DFT results

With OFR2, we obtain for the point defect As(P) in La3P2Rh9 (space group P-3m1) (1 in every 4 substituted) (remark: doubtful: it includes the strain energy of another functional's geometry) a ΔE_sub of 1.17 eV.
Calculations on a (010) slab of BiRhSr (space group P2_1/m) (11.3 Å thick) with optB86b-vdW yield an electronic DOS in a window of about ±0.2 eV centered on the Fermi energy of 0.679 states/eV per atom.
With optPBE-vdW, we obtain for Sb substituting for Ge in Mo4GaGeC2 (space group P-6m2) (1 in 4) (remark: doubtful: it includes the strain energy of another functional's geometry) a ΔE_sub of 0.90 eV.
With HSE06 hybrid DFT, we obtain for a (11-20) slab of CuSiY (space group P6_3/mmc) (4.1 Å thick) an ionization potential of 3.90 eV.